{"formula": "an extra Mg atom in amorphous Na2Si2O5", "case": "charge +2, mean over cells", "xc": "r2SCAN+rVV10 on r2SCAN geometries", "remark": "not checked against measurements; a learned potential made the glass; a lower path may be missing", "migration energy barrier to a distance of 10 Å, referenced to the lowest site [eV]": 2.78}